DFT results

| Crystal | Space group | Case | Method | Remark | Result |
|---|---|---|---|---|---|
| an isolated pair of neutral Lu and Bi atoms | - | lowest electronic state found, classical scattering by the repulsive part of the potential, by centre-of-mass energy | scalar-relativistic MP2 | not checked against measurements | momentum-transfer cross section (at 100 eV) 5.99 Å² |
| a-Si$_3$N$_4$ with an areal density of 4.3 per nm² for NH$_2$ and 4.3 per nm² for NH | - | Mo(CO)6 adsorbed on a full inhibitor layer of benzotriazole (bound by benzotriazole + NH2* → C6H4N3* + NH3; 3.4 per nm²), less one molecule per cell,, lateral cell area: 1.16 nm² | transition-state theory on r2SCAN+rVV10 | not checked against measurements; one patch of a glass that a learned potential made; the slab has a lower form; with estimated vibrations | Arrhenius activation energy of molecular desorption (250 °C) 0.58 eV; log10 of the prefactor of molecular desorption in s⁻¹ (250 °C) 16.4; log10 of the rate constant of molecular desorption in s⁻¹ (150 °C) 9.5; log10 of the rate constant of molecular desorption in s⁻¹ (250 °C) 10.8; log10 of the rate constant of molecular desorption in s⁻¹ (350 °C) 11.7 |
| the aqueous cleavage of the Nb-N bond of NbO(OH)2-NHNbO(OH)2 (a cluster model of the oxidised surface of a nitride of Nb) by HCl | - | 3 further explicit waters, etchant at 1 mol/L, its parts already together, a path on which the metal first binds the new group | r2SCAN-D4/SMD//B3LYP-D4 | this method missed its lab check; includes the metal's uptake of water; the metal may hold too few waters; forms with a further bridge, which can be much lower, were left out | Gibbs energy of the reactant complex relative to the separated reactants (25 °C) -74.1 kJ/mol; Gibbs energy of the first transition state relative to the separated reactants (Nb-Cl forms, 25 °C) -49.2 kJ/mol; Gibbs energy of the intermediate relative to the separated reactants (with the bond whole and a new group other than water on the metal, 25 °C) -77.2 kJ/mol; Gibbs energy of the product complex relative to the separated reactants (25 °C) -119.7 kJ/mol |
| BHOH adsorbate on Mo(111) | - | - | rev-vdW-DF2 | - | shortest bond from adsorbate B to surface Mo 2.27 Å; shortest bond from adsorbate H to surface Mo 1.88 Å; shortest bond from adsorbate O to surface Mo 2.30 Å; B-H bond length within the adsorbate 1.32 Å; B-O bond length within the adsorbate 1.48 Å; O-H bond length within the adsorbate 0.98 Å |
| amorphous InGaZnO4 with 6.9 OH per nm² | - | reacted NF3 (split into FNO (with O from the slab, with no bond to the surface), F (on Ga and Zn) and F (on Ga)), coverage 0.86 per nm² | r2SCAN on r2SCAN+rVV10 geometries | one small patch, and a learned potential made the glass; the surface is metastable, as it has a lower form; other products may be lower | shift of the vacuum level by the adsorbate (relative to the adsorbate-free surface) 0.27 eV |
| 4H-SiC | P6$_3$mc, no. 186 | oxygen replacing carbon (O$_\text{C}$), 4H phase, O displaced from the C h site on relaxation, charge-neutral defect | r2SCAN + T-matrix | not checked against measurements; rough, as a distortion around the defect is nearly unstable | resonant phonon-scattering frequency 2.8 THz |
| SiO2 on the polar faces of 4H-SiC (model 2) | - | Si atom (bonded to 1 F at 1.59 Å and 3 C at 1.86 to 1.87 Å; bonded to the added F; 0.8 Å into the 4H-SiC from the interface at the Si face (0001) of 4H-SiC) at a Si dangling bond (backed by three C) with added F (charge 0; 0.1 Å into the 4H-SiC from the interface at the Si face (0001) of 4H-SiC) in a stack | PBEsol ΔSCF on HSE06 geometries | atoms' shifts narrowly missed their lab check; one small model of the interface; the frozen core made Si's shifts 12% too large in test molecules | core-level Si 2p binding-energy shift (relative to the mean line inside the 4H-SiC without the defect) 0.64 eV; initial-state part of the Si 2p shift (relative to the mean line inside the 4H-SiC without the defect) 0.25 eV; final-state (screening) part of the Si 2p shift (relative to the mean line inside the 4H-SiC without the defect) 0.39 eV |
| GaN(0001), with OH on three in four of the top Ga atoms and H2O on the rest | - | reaction O-H* + HfCl4 → O-HfCl3* + HCl (first ligand exchange), 1.05 nm² slab cell | r2SCAN+rVV10 | other bonds change too; the polar slab has an unscreened field | zero-point correction to the activation barrier (from the adsorbed state) -0.13 eV; zero-point correction to the transition-state energy (relative to the separated reactants) -0.09 eV; zero-point correction to the adsorption energy before reaction 0.03 eV; zero-point correction to the reaction energy (from the separated reactants to the separated products) -0.10 eV |